Computed values

r2SCAN meta-GGA predicts that ordered Ba$_{0.2}$Sr$_{0.8}$O (C2/m) has a heat of formation of -2.92 eV/atom. DFT (PBEsol) predicts that VPd$_{11}$ (Cmmm) has a heat of formation of -0.14 eV/atom. r2SCAN meta-GGA gives BaTaSe$_{3}$ (P6$_{3}$/mmc) a heat of formation of -1.52 eV/atom. DFT (PBEsol) gives ordered Ba$_{2.5}$Sr$_{0.5}$LaIn$_{4}$ (I4/mmm) a heat of formation of -0.45 eV/atom. r²SCAN+D3(BJ) predicts that Zr$_{2}$Sn$_{3}$S$_{5}$Se$_{5}$ (Cm) has a heat of formation of -0.95 eV/atom. PET-OMAD-S (machine-learned potential) predicts that TiMo$_{4}$ (R-3m) has a heat of formation of -0.14 eV/atom. SevenNet-l3i5 (machine-learned potential) predicts that K$_{2}$CuCoH$_{6}$ (P-3m1) has a heat of formation of -0.16 eV/atom. vdW-DF2 gives TiAu2 (I4/mmm) (remark: doubtful: it includes the strain energy of another functional's geometry) a heat of formation of -0.22 eV/atom. r2SCAN meta-GGA predicts that Ca4Pt3 (R-3m) has a heat of formation of -0.90 eV/atom. HSE06 hybrid DFT gives Cs$_{2}$TaBr$_{2}$I$_{4}$ (C2/m) (remark: doubtful: it includes the strain energy of another functional's geometry) a heat of formation of -1.24 eV/atom. TM gives a 2D sheet of ordered W$_{0.5}$Mo$_{0.5}$S$_{0.5}$Se$_{1.5}$ (P2$_{1}$/m) (thickness 1 layer) (remark: doubtful: it includes the strain energy of another functional's geometry) a heat of formation of -0.71 eV/atom. rev-vdW-DF2 gives AgSe$_{2}$TaO$_{7}$ (Cmcm) a heat of formation of -1.48 eV/atom. DFT-LDA predicts that Y2ScGe2 (P4/mbm) (remark: doubtful: it includes the strain energy of another functional's geometry) has a heat of formation of -0.90 eV/atom. PET-OMat-S (machine-learned potential) predicts that a 2D sheet of Hf$_{2}$VSnS$_{8}$ (P2/m) (thickness 1 layer) (remark: doubtful: it includes the strain energy of another functional's geometry) has a heat of formation of -1.04 eV/atom. LAK predicts that Ti$_{5}$S$_{4}$ (I4/m) (remark: doubtful: it includes the strain energy of another functional's geometry) has a heat of formation of -1.33 eV/atom. r2SCAN meta-GGA gives Sc$_{2}$Pd$_{5}$PtSi (Cm) a heat of formation of -0.88 eV/atom. HSE06 hybrid DFT gives Ru2AuAl3 (P4/mmm) (remark: doubtful: it includes the strain energy of another functional's geometry) a heat of formation of -0.81 eV/atom. DFT (PBEsol) gives ZnSiSbAs (I2$_{1}$2$_{1}$2$_{1}$) a heat of formation of -0.03 eV/atom. SCAN gives V4Co4SiGe3 (P-43m) (remark: doubtful: it includes the strain energy of another functional's geometry) a heat of formation of -0.51 eV/atom. DFT-LDA predicts that ScAgSn (P6$_{3}$mc) (remark: doubtful: it includes the strain energy of another functional's geometry) has a heat of formation of -0.54 eV/atom. vdW-DF-cx predicts that a 2D sheet of CdPbI4 (C2/m, #12) (1L) (remark: doubtful: it includes the strain energy of another functional's geometry) has a heat of formation of -0.89 eV/atom. HSE06 hybrid DFT predicts that La$_{2}$IrPd (Fm-3m) (remark: doubtful: it includes the strain energy of another functional's geometry) has a heat of formation of -0.81 eV/atom. rVV10 gives a 2D sheet of TaSnPt$_{2}$Se$_{8}$ (Pm) (thickness 1 layer) a heat of formation of -0.29 eV/atom. r²SCAN+SOC predicts that TiPd$_{4}$Al$_{3}$ (R-3m) (remark: doubtful: it includes the strain energy of another functional's geometry) has a heat of formation of -0.82 eV/atom.